With r2SCAN+rVV10, we obtain for monoclinic La6Sb3As2Te [No. 12] a band centre from the Fermi level (filled shells, Sb 5p) of -2.06 eV, an electrons per atom (filled shells, As 4s) of 1.5, a band centre from the Fermi level (filled shells, As 4s) of -10.32 eV, an electrons per atom (filled shells, As 4p) of 3.8, a band centre from the Fermi level (filled shells, As 4p) of -2.32 eV and an electrons per atom (filled shells, Te 5s) of 1.6. Calculations on rhombohedral In2CaSb2 [No. 166] with r2SCAN+rVV10 yield a band centre from the Fermi level (filled shells, Sb 5p) of -2.96 eV. Calculations on orthorhombic UPtRbSe3 [No. 63] with r2SCAN+rVV10 yield a band centre from the Fermi level (filled shells, U 5f) of -0.79 eV, an electrons per atom (filled shells, Se 4p) of 4.4 and a band centre from the Fermi level (filled shells, Se 4p) of -3.20 eV. With r2SCAN+rVV10, we obtain for La4CSeS2 [P2/m] a band centre from the Fermi level (filled shells, Se 4p) of -4.19 eV, an electrons per atom (filled shells, S 3p) of 4.6 and a band centre from the Fermi level (filled shells, S 3p) of -4.15 eV. With r2SCAN, we obtain for Zr2InSb2 [P4/mbm] a band centre from the Fermi level (filled shells, Sb 5s) of -9.67 eV, an electrons per atom (filled shells, Sb 5p) of 3.5 and a band centre from the Fermi level (filled shells, Sb 5p) of -2.98 eV. Calculations on orthorhombic La4SbTe3 [No. 65] with r2SCAN+rVV10 yield a band centre from the Fermi level (filled shells, Sb 5p) of -2.56 eV, an electrons per atom (filled shells, Te 5s) of 1.6, a band centre from the Fermi level (filled shells, Te 5s) of -12.22 eV, an electrons per atom (filled shells, Te 5p) of 4.4 and a band centre from the Fermi level (filled shells, Te 5p) of -3.98 eV. Calculations on Y8Ge3SbTe4 [R-3m] with r2SCAN+rVV10 yield a band centre from the Fermi level (filled shells, Te 5p) of -3.82 eV. With r2SCAN+rVV10, we obtain for monoclinic Bi5In7 [No. 8] a band centre from the Fermi level (filled shells, Bi 6p) of -2.74 eV.